| compound | symmetry | case | method | remark | result |
|---|---|---|---|---|---|
| Au vacancy on Au-terminated fluorite AuAl2(100) | - | unreconstructed, termination with the lowest surface energy | RPBE | the same calculation in r2SCAN missed its lab check on pure metals' adatoms; its lowest form is 2 × Au vacancy plus Au on Al's site plus Al adatom; a lower path may exist; this ideal face wouldn't be stable in equilibrium | migration barrier 0.64 eV; E<sub>f</sub> + E<sub>m</sub>, stoichiometric, 300 °C 0.95 eV; saddle-point energy relative to the unreconstructed defect 0.57 eV |
| zirconium nitride | #225 | vacancy-mediated migration of Si, substitutional on the N site, paired with V_N | RPBE on r²SCAN geometries | not checked against measurements; activation energies built on it missed their lab check | E<sub>m</sub> (3D) 3.21 eV; peak energy of the highest impurity–vacancy exchange step, measured from the most strongly bound impurity–vacancy pair 3.21 eV |
| pentatitanium trisilicide | #193 | vacancy-mediated migration of Pt, substitutional on the Ti site, paired with V_Ti | DFT (r2SCAN) | not checked against measurements; a lower electronic state may exist; activation energies built on it missed their lab check | migration energy along [001] 2.81 eV; upper bound on the migration barrier for three-dimensional diffusion 3.06 eV; peak energy of the highest impurity–vacancy exchange step, measured from the most strongly bound impurity–vacancy pair 2.22 eV |
| aluminum nitride | - | Mo interstitial migration, path: the lowest for long-range travel within one plane, charge +2 | DFT-PBEsol | not checked against measurements | migration barrier 2.17 eV; migration volume (positive if pressure raises the barrier) 0.5 Å^3 |
| self-adsorbed W atom on the (111) plane of body-centred cubic W | - | unreconstructed | RPBE | the same calculation in r2SCAN missed its lab check; this ideal face wouldn't be stable in equilibrium | migration barrier 2.41 eV; activation energy of diffusion, formation plus migration 2.56 eV |
| ditungsten carbide | #162 | Co interstitial migration | optB86b-vdW on r²SCAN geometries | not checked against measurements | E<sub>m</sub> (3D) 2.11 eV; formation energy of the highest transition state for Co migration, referenced to bulk Co 4.43 eV |
| the Zr adatom on Si-terminated C49 ZrSi2(021) | - | ideal cut | DFT-PBEsol | the same calculation in r2SCAN missed its lab check on pure metals' adatoms; a lower path may exist; a lower form of the defect may exist; another, rearranged cut of this plane is lower; this ideal face wouldn't be stable in equilibrium | migration energy barrier transverse to [100] 1.85 eV; diffusion activation energy Q = E<sub>f</sub> + E<sub>m</sub> across [100], stoichiometric crystal at 300 °C 3.72 eV |
| corundum (aluminum oxide) | - | Mg interstitial migration, path: the lowest for long-range travel, charge +2 | DFT-PBEsol | not checked against measurements | migration barrier 2.68 eV; migration volume (positive if pressure raises the barrier) 10.1 Å^3; biaxial strain sensitivity of the activation energy for migration, (001) plane, tension positive -23 meV/%; smallest signed change in migration barrier per unit tensile strain over all orientations, uniaxial stress along [100] -31 meV/%; largest (most positive) strain coefficient of the migration energy among orientations, under uniaxial tension along [100] 11 meV/% |
| cubic Sc2O3 | Ia-3 | C migration by the vacancy mechanism, path: the lowest for long-range travel, on O's site, paired with a vacancy of O, charge 0 | hybrid DFT (HSE06) | not checked against measurements | migration barrier 2.46 eV |
| Ta<sub>4</sub>N<sub>3</sub> | #139 | W interstitial migration, alloy with ordered site occupancies | optB86b-vdW on r²SCAN geometries | not checked against measurements | barrier to migration parallel to the (001) plane 2.49 eV; E<sub>m</sub> (3D) 2.85 eV; formation energy of the highest transition state for W migration, referenced to bulk W 11.30 eV |
| hcp cobalt | #194 | V<sub>Co</sub>-mediated Cu<sub>Co</sub> diffusion, path: the lowest for long-range travel | DFT-PBEsol | - | migration barrier 1.02 eV |
| silicon adatom on the silicon-terminated (111) face of C54-phase TiSi<sub>2</sub> | - | ideal cut, with a the shortest axis and c the longest | DFT (r2SCAN) | this method missed its lab check on pure metals' adatoms; another, rearranged cut of this plane is lower; the path runs obliquely to this direction | migration energy along [-110] 0.70 eV; diffusion activation energy parallel to [-110], including the defect formation energy, for the stoichiometric crystal at 300 °C 1.05 eV; migration energy barrier E<sub>m</sub> along [-110] with respect to the path's lowest metastable configuration 0.46 eV; migration energy barrier transverse to [-110] 0.70 eV; diffusion activation energy Q = E<sub>f</sub> + E<sub>m</sub> across [-110], stoichiometric crystal at 300 °C 1.05 eV; energy barrier for migration transverse to [-110] from the lowest metastable minimum on the path 0.46 eV |
| monoclinic hafnia | - | Ti interstitial migration, path: the lowest for long-range travel along one line, charge +2 | DFT (r2SCAN) | a change of spin could lower the barrier; not checked against measurements | migration barrier 2.85 eV; migration volume (positive if pressure raises the barrier) 11.6 Å^3; biaxial strain sensitivity of the activation energy for migration, (001) plane, tension positive -70 meV/%; change in migration barrier per unit tensile strain, uniaxial stress along [100] -104 meV/% |
| the Si adatom on Si-terminated CrB-type LuSi(110) | - | ideal cut, lowest-energy termination | RPBE | the same calculation in r2SCAN missed its lab check on pure metals' adatoms; uses lower magnetic states in which it wasn't relaxed | migration energy along [001] 0.85 eV; diffusion activation energy parallel to [001], including the defect formation energy, for the stoichiometric crystal at 300 °C 1.36 eV; migration energy barrier transverse to [001] 1.13 eV; diffusion activation energy Q = E<sub>f</sub> + E<sub>m</sub> across [001], stoichiometric crystal at 300 °C 1.64 eV |
| diffusion of the Al self-interstitial in bulk CsCl-type NiAl | - | - | DFT-PBEsol | not checked against measurements; the defect's lowest form includes an antisite, and might come apart | migration energy 0.33 eV |
| diffusion of the Mo vacancy along the coincidence interface of tetragonal MoSi2(110) with Ta-terminated WC-type TaN(0001) | - | 4:9 supercell match, relative rotation 0.1°, with the strain (2.8% and 2.5%) applied to TaN | DFT-PBEsol | the same calculation in r2SCAN missed its lab check; an idealized interface | migration energy along [-111] 3.70 eV; activation energy for in-plane migration normal to [-111] 3.70 eV; lowest-direction migration energy relative to bulk -1.92 eV; migration barrier in the easiest direction minus the bulk's, plus the segregation energy -4.04 eV |
| diamond (carbon) | - | Ag interstitial migration, path: the lowest for long-range travel, charge 0 | DFT (r2SCAN) | a change of spin could lower the barrier | migration barrier 6.20 eV |
| beta-silicon nitride | #176 | Zr interstitial migration, path: the lowest for long-range travel along one line, charge +2 | DFT-PBEsol | not checked against measurements | migration barrier 0.69 eV; migration volume (positive if pressure raises the barrier) -0.6 Å^3 |
| titanium trialuminide | #139 | vacancy-mediated migration of Li, substitutional on the Al site, paired with V_Al | optB86b-vdW on r²SCAN geometries | not checked against measurements; an upper bound; activation energies built on it missed their lab check | barrier to migration parallel to the (001) plane 1.17 eV; upper bound on the migration barrier for three-dimensional diffusion 1.49 eV; peak energy of the highest impurity–vacancy exchange step, measured from the most strongly bound impurity–vacancy pair 0.88 eV |
| diffusion of the Si vacancy along the (211) twin boundary in C11b WSi2 | - | - | RPBE | not checked against measurements | migration energy along [1-20] 0.88 eV; migration energy along [21-5] 0.88 eV; lowest-direction migration energy relative to bulk 0.26 eV; migration barrier in the easiest direction minus the bulk's, plus the segregation energy -0.61 eV |
| RuAl | Pm-3m | Ag migration by the vacancy mechanism, on Al's site, paired with a vacancy of Al | optB86b-vdW on r²SCAN geometries | not checked against measurements; a structure wasn't relaxed in its final electronic state; a lower, disordered structure isn't counted; an upper bound; activation energies built on it missed their lab check | E<sub>m</sub> (3D) 3.37 eV; peak energy of the highest impurity–vacancy exchange step, measured from the most strongly bound impurity–vacancy pair 0.80 eV |
| bixbyite In2O3 | Ia-3 | Br migration by the interstitial mechanism, path: the lowest for long-range travel, charge +1 | DFT-PBEsol | not checked against measurements | migration barrier 0.83 eV |
| diffusion of the interstitial H along the Σ5 (001) twist grain boundary in diamond-cubic Si | - | charge 0 | DFT (r2SCAN) | not checked against measurements; a lower path may exist | migration energy along [310] 0.78 eV; lowest-direction migration energy relative to bulk 0.39 eV; migration barrier in the easiest direction minus the bulk's, plus the segregation energy -0.31 eV |
| aluminum | #225 | Al vacancy | RPBE | the same calculation in r2SCAN missed its lab check on diffusion in compounds, but not in pure metals | migration barrier 0.61 eV; activation energy of diffusion, formation plus migration 1.26 eV |